First-principles data

We ran r2SCAN meta-GGA on Cd3MgZnSeTe4 (C222) and found that its density is 5.236 g/cm³, its mean distance to the nearest neighbour is 2.699 Å, its lattice constant a is 6.379 Å, its lattice constant b is 31.68 Å, its lattice constant c is 6.381 Å and its mean distance from the Mg site to its 4 nearest neighbours is 2.786 Å.

When trigonal ZnMgO2 (P3m1, trigonal) (-1.5% uniaxial strain along [1-100]) is calculated with RPBE, the volume is 13 Å³/atom.